First-principles data

- orthorhombic LaNi3PtIn6 [Amm2]: DFT-HSE06 density of states within about 0.4 eV of the Fermi level 0.341 states/eV per atom
- Au12In3Sn [P4/mmm]: DFT (LDA) density of states within about 0.4 eV of the Fermi level 0.339 states/eV per atom
- tetragonal Pt4CoCuAl6 [I4/mmm]: LAK density of states within about 0.4 eV of the Fermi level 0.340 states/eV per atom
- tetragonal Sc6AlN7 [I4/mmm], P = 4.5 GPa: N12 density of states within about 0.4 eV of the Fermi level 0.036 states/eV per atom
- triclinic Al3In3N3P2As [P1]: mBEEF density of states within about 0.4 eV of the Fermi level 0.030 states/eV per atom
- monoclinic Pd5AuAgIn5 [Cm], (100) biaxial strain, ε_∥ = +1%, ε_⊥ = 0: DFT-PBEsol density of states within about 0.4 eV of the Fermi level 0.390 states/eV per atom, energy relative to the unstrained cell 2.715 meV/atom, mean in-plane stress, positive in tension 2.415 GPa
- triclinic ordered PdSe0.875S0.125 [P1], P = 3 GPa: DFT-r2SCAN (remark: doubtful: the average over energy may be far from the value at the Fermi level itself, and can even change the other way) density of states within about 0.4 eV of the Fermi level 0.318 states/eV per atom
- Ir6LiAl5 [Cmmm]: AM05 density of states within about 0.4 eV of the Fermi level 0.205 states/eV per atom